First-principles data

With scalar-relativistic CCSD(T), we obtain for a two-atom system of uncharged Rb and Ru in free space (lowest electronic state found, classical scattering by the repulsive part of the potential, by centre-of-mass energy) (remark: not checked against measurements) a momentum-transfer cross section at 100 eV of 4.68 Å², a momentum-transfer cross section at 300 eV of 3.02 Å², a momentum-transfer cross section at 1000 eV of 1.68 Å² and a momentum-transfer cross section at 3000 eV of 0.873 Å².

With scalar-relativistic LDA, we obtain for a two-atom system of uncharged Ag and Pb in free space (lowest electronic state found, classical scattering by the repulsive part of the potential, by centre-of-mass energy) (remark: not checked against measurements) a momentum-transfer cross section at 100 eV of 5.75 Å², a momentum-transfer cross section at 300 eV of 3.81 Å², a momentum-transfer cross section at 1000 eV of 2.20 Å² and a momentum-transfer cross section at 3000 eV of 1.24 Å².

Calculations on a two-atom system of uncharged Be and Ge in free space (lowest electronic state found, classical scattering by the repulsive part of the potential, by centre-of-mass energy) with scalar-relativistic PBE0 (remark: not checked against measurements) yield a momentum-transfer cross section at 100 eV of 1.92 Å², a momentum-transfer cross section at 300 eV of 1.00 Å², a momentum-transfer cross section at 1000 eV of 0.423 Å² and a momentum-transfer cross section at 3000 eV of 0.164 Å².

Calculations on a two-atom system of uncharged Te and Hf in free space (lowest electronic state found, classical scattering by the repulsive part of the potential, by centre-of-mass energy) with scalar-relativistic CCSD(T) (remark: not checked against measurements) yield a momentum-transfer cross section at 100 eV of 5.75 Å².

Calculations on an isolated pair of neutral C and Ar atoms (lowest electronic state found, classical scattering by the repulsive part of the potential, by centre-of-mass energy) with scalar-relativistic PBE0 (remark: not checked against measurements) yield a momentum-transfer cross section at 100 eV of 2.07 Å², a momentum-transfer cross section at 300 eV of 1.11 Å², a momentum-transfer cross section at 1000 eV of 0.439 Å² and a momentum-transfer cross section at 3000 eV of 0.168 Å².

With scalar-relativistic Hartree-Fock, we obtain for a two-atom system of uncharged Ar and Cs in free space (lowest electronic state found, classical scattering by the repulsive part of the potential, by centre-of-mass energy) (remark: not checked against measurements) a momentum-transfer cross section at 100 eV of 5.44 Å², a momentum-transfer cross section at 300 eV of 3.07 Å², a momentum-transfer cross section at 1000 eV of 1.47 Å² and a momentum-transfer cross section at 3000 eV of 0.705 Å².

Calculations on an isolated pair of neutral He and Al atoms (lowest electronic state found, classical scattering by the repulsive part of the potential, by centre-of-mass energy) with scalar-relativistic Hartree-Fock (remark: not checked against measurements) yield a momentum-transfer cross section at 100 eV of 1.12 Å², a momentum-transfer cross section at 300 eV of 0.453 Å², a momentum-transfer cross section at 1000 eV of 0.133 Å² and a momentum-transfer cross section at 3000 eV of 0.0380 Å².

With scalar-relativistic LDA, we obtain for an isolated pair of neutral Sb and Hg atoms (lowest electronic state found, classical scattering by the repulsive part of the potential, by centre-of-mass energy) (remark: not checked against measurements) a momentum-transfer cross section at 100 eV of 5.80 Å², a momentum-transfer cross section at 300 eV of 3.87 Å², a momentum-transfer cross section at 1000 eV of 2.25 Å² and a momentum-transfer cross section at 3000 eV of 1.26 Å².

With scalar-relativistic ωB97M-V, we obtain for a two-atom system of uncharged O and K in free space (lowest electronic state found, classical scattering by the repulsive part of the potential, by centre-of-mass energy) (remark: not checked against measurements) a momentum-transfer cross section at 100 eV of 2.07 Å², a momentum-transfer cross section at 300 eV of 1.22 Å², a momentum-transfer cross section at 1000 eV of 0.547 Å² and a momentum-transfer cross section at 3000 eV of 0.216 Å².

With scalar-relativistic MP2, we obtain for a two-atom system of uncharged Al and I in free space (lowest electronic state found, classical scattering by the repulsive part of the potential, by centre-of-mass energy) (remark: not checked against measurements; less sure, as one determinant describes the pair poorly) a momentum-transfer cross section at 1000 eV of 1.23 Å² and a momentum-transfer cross section at 3000 eV of 0.578 Å².

With scalar-relativistic r2SCAN, we obtain for the isolated neutral Os–Os diatomic system (lowest electronic state found, classical scattering by the repulsive part of the potential, by centre-of-mass energy) (remark: not checked against measurements) a momentum-transfer cross section at 100 eV of 5.12 Å², a momentum-transfer cross section at 300 eV of 3.57 Å², a momentum-transfer cross section at 1000 eV of 2.19 Å² and a momentum-transfer cross section at 3000 eV of 1.30 Å².

Calculations on a two-atom system of uncharged Li and K in free space (lowest electronic state found, classical scattering by the repulsive part of the potential, by centre-of-mass energy) with scalar-relativistic CCSD(T) (remark: not checked against measurements) yield a momentum-transfer cross section at 100 eV of 1.74 Å², a momentum-transfer cross section at 300 eV of 0.761 Å², a momentum-transfer cross section at 1000 eV of 0.283 Å² and a momentum-transfer cross section at 3000 eV of 0.0920 Å².

With scalar-relativistic PBE0, we obtain for a two-atom system of uncharged He and Y in free space (lowest electronic state found, classical scattering by the repulsive part of the potential, by centre-of-mass energy) (remark: not checked against measurements) a momentum-transfer cross section at 100 eV of 1.68 Å², a momentum-transfer cross section at 300 eV of 0.813 Å², a momentum-transfer cross section at 1000 eV of 0.307 Å² and a momentum-transfer cross section at 3000 eV of 0.105 Å².

With scalar-relativistic Hartree-Fock, we obtain for a two-atom system of uncharged Fe and Au in free space (lowest electronic state found, classical scattering by the repulsive part of the potential, by centre-of-mass energy) (remark: not checked against measurements) a momentum-transfer cross section at 100 eV of 4.57 Å², a momentum-transfer cross section at 300 eV of 2.82 Å², a momentum-transfer cross section at 1000 eV of 1.60 Å² and a momentum-transfer cross section at 3000 eV of 0.893 Å².

Calculations on a two-atom system of uncharged F and Ne in free space (lowest electronic state found, classical scattering by the repulsive part of the potential, by centre-of-mass energy) with scalar-relativistic ωB97M-V (remark: not checked against measurements) yield a momentum-transfer cross section at 100 eV of 1.62 Å², a momentum-transfer cross section at 300 eV of 0.862 Å², a momentum-transfer cross section at 1000 eV of 0.383 Å² and a momentum-transfer cross section at 3000 eV of 0.143 Å².

Calculations on an isolated pair of neutral Be and Ar atoms (lowest electronic state found, classical scattering by the repulsive part of the potential, by centre-of-mass energy) with scalar-relativistic CCSD(T) (remark: not checked against measurements) yield a momentum-transfer cross section at 100 eV of 1.98 Å², a momentum-transfer cross section at 300 eV of 0.896 Å², a momentum-transfer cross section at 1000 eV of 0.341 Å² and a momentum-transfer cross section at 3000 eV of 0.117 Å².